Within RPBE ΔSCF on r²SCAN+rVV10 geometries, a surface Rh atom (bonded to 9 Rh, and to I and Ti of the adsorbate; 0.1 Å above the adsorbate-free surface's top heavy atom; one of 4 alike) beside intact adsorbed TiI4 on bare Rh(111) (coverage 1.01 per nm²) (remark: its lab check passed, but had no case like this; partly dissociated, with a bond stretched by over 18%; at best metastable, as a reacted form is lower) is found to have a core-level Rh 3d5/2 binding energy (from the Fermi level, calibrated to one measured line) of 306.89 eV and a core-level Rh 3d5/2 binding-energy shift (relative to the substrate's own line) of -0.33 eV.